{"compound": "ScVTa2O8", "space_group": "Imm2, no. 44", "method": "RPBE", "remark": "doubtful: it includes the strain energy of another functional's geometry", "E_form [eV/atom]": -2.69}
{"compound": "Y3ErNi4Sb4", "space_group": "P-43m", "method": "PET-OMat-S (machine-learned potential)", "E_form [eV/atom]": -0.90}
{"compound": "HfZr2VSe8", "space_group": "C2/m, no. 12", "method": "PBE+D3(BJ)", "E_form [eV/atom]": -1.14}
{"compound": "Cr3Si-type Nb3Si", "method": "PBEsol", "E_form [eV/atom]": -0.42}
{"compound": "ordered CuIn0.5Al0.5O2", "space_group": "C2/m, no. 12", "method": "SevenNet-0 (machine-learned potential)", "E_form [eV/atom]": -1.59}
{"compound": "In2GaAs3", "space_group": "Cc, no. 9", "method": "vdW-DF-C09", "remark": "doubtful: it includes the strain energy of another functional's geometry", "E_form [eV/atom]": -0.23}
{"compound": "alpha-zirconium monosilicide", "space_group": "Pnma, no. 62", "method": "LDA", "remark": "doubtful: it includes the strain energy of another functional's geometry", "E_form [eV/atom]": -1.01, "measured": "formation enthalpy = -35 kcal/mol, or -0.759 eV/atom (B27 orthorhombic)"}
{"compound": "ordered HfS1.5Se0.5", "space_group": "Cm, no. 8", "system": "atomically thin sheet, 1L", "method": "r2SCAN+D3(BJ)+SOC", "E_form [eV/atom]": -1.73}
{"compound": "ordered Sn0.75Ge0.25O2", "space_group": "P2/m, no. 10", "method": "PBEsol", "E_form [eV/atom]": -1.75}
{"compound": "RuIrCo3", "space_group": "I4mm, no. 107", "method": "MACE-MPA-0 (machine-learned potential)", "E_form [eV/atom]": 0.09}
{"compound": "Se2S7", "space_group": "P1, no. 1", "method": "r2SCAN+rVV10", "remark": "doubtful: it includes the strain energy of another functional's geometry", "E_form [eV/atom]": -0.03}
{"compound": "SiGeN2O", "space_group": "P21", "method": "LDA", "E_form [eV/atom]": -1.39}